First-principles data

Calculations on Ni<sub>5</sub>Pd (001) (P2/m) (film thickness 12.2 Å) with PBEsol yield a γ<sub>surf</sub> of 2.4 J/m2. With PBEsol, we obtain for Ga<sub>3</sub>AsSb<sub>2</sub> (11-20) (P3m1) (film thickness 6.3 Å) a γ<sub>surf</sub> of 0.6 J/m2. Calculations on the (100) surface of rock-salt GeTe (Fm-3m) (18.0 Å film) with PBEsol (remark: doubtful: it includes the strain energy of another functional's geometry) yield a γ<sub>surf</sub> of 0.2 J/m2. With PBE, we obtain for Al<sub>3</sub>As<sub>2</sub>Sb (11-20) (P3m1) (film thickness 4.2 Å) a γ<sub>surf</sub> of 0.5 J/m2. Calculations on ordered Hf<sub>0.5</sub>Zr<sub>0.5</sub>Se<sub>2</sub> (11-20) (R-3m) (film thickness 7.4 Å) with PET-OMat-S (machine-learned potential) yield a γ<sub>surf</sub> of 0.2 J/m2. Calculations on BCT-zinc(II) oxide (110) (film thickness 13.7 Å) with r2SCAN yield a γ<sub>surf</sub> of 1.1 J/m2. With r2SCAN, we obtain for ordered AlSb<sub>0.5</sub>P<sub>0.5</sub> (11-20) (R3m) (film thickness 8.2 Å) (remark: doubtful: it includes the strain energy of another functional's geometry) a γ<sub>surf</sub> of 0.6 J/m2. With SevenNet-l3i5 (machine-learned potential), we obtain for t-zirconium oxide (100) (film thickness 7.2 Å) a γ<sub>surf</sub> of 0.9 J/m2. Experiment gives ZrO2 (tetragonal, P42/nmc) a mean surface energy of 0.9 J/m² (nanostructure, surface enthalpy, nanocrystalline samples, area from XRD crystallite size, oxide melt solution calorimetry).